At the hybrid DFT (HSE06) level, vacant O site near the boundary between non-crystalline HfO₂ and non-crystalline Al₂O₃ (interface 1, depth 4.1 Å into a-HfO₂, 3 hafnium neighbors) (remark: one site in one model; this method missed its lab check) shows an isotropic Hf-177 hyperfine coupling of the atom with the most spin (charge state +1) of 149.1 MHz.